crystal; symmetry; method; remark; result
orthorhombic ordered Al0.75Ga0.25Sb0.5As0.5; Fmm2; LAK; -; orientationally averaged effective hole mass (harmonic average) 0.196 m_e
Ru4Ge3C; R3; AM05; doubtful: it includes the strain energy of another functional's geometry; E_form 0.05 eV/atom